DD-r2SCANH run on ordered Cd0.2Mg0.8O (space group I-4m2), [001], [100] shear strain component = +2.25% finished: theoretical Eg = 4.86 eV